thermal ALD of Ir on Ir(111) from IrCl3, then B2H6 (doses: 10 Pa for 2 s then 100 Pa for 10 s, with 5 s purges) was studied in a mean-field microkinetic model on optB88-vdW//rev-vdW-DF2 (worse than guessing on published processes) (remark: this model missed its lab check; saturation is unsure, as dense layers rebuild the surface; self-limited growth), where its net growth per cycle of iridium at a deposition temperature of 200 °C equals 24 atoms/nm².